First-principles data

Compound & Symmetry & Case & Theory & Spin population summed over all C atoms [electrons] & Spin population summed over all Si atoms [electrons] & Spin population summed over all Zn atoms [electrons] \\
\hline
3C-SiC & F-43m, no. 216 & Zn dopant on a Si site (ZnSi), 3C phase, defect charge 0, total spin 1, near-C3v symmetry & PBEsol on HSE06 geometries & 1.69 & 0.16 & 0.15 \\